DFT results

Se(SiMe3)2 adsorbed on hydroxylated α-Al2O3(0001), with 15.3 bridging OH per nm², undissociated, 0.73 molecules/nm²
functional: r2SCAN+rVV10
remark: not checked against measurements
adsorption energy (negative if bound): -0.89 eV

RuCp2 adsorbed on amorphous SiO2 with 4.1 OH per nm², undissociated, 0.69 molecules/nm²
functional: RPBE-D3//r2SCAN+rVV10
remark: the same calculation in r2SCAN+rVV10 missed its lab check; one small patch, and a learned potential made the glass; the surface is metastable, as it has a lower form
adsorption energy (negative if bound): -1.01 eV

AlCl3 on Si(100)-(2×1) bearing a NH2–H pair on every dimer in the same-side (non-alternating) arrangement along the row, undissociated, 0.85 molecules/nm²
functional: ωB97M-V//r2SCAN+rVV10
remark: not checked against measurements; counts from the monomer, though the vapour can be largely dimers
adsorption energy (negative if bound): -2.15 eV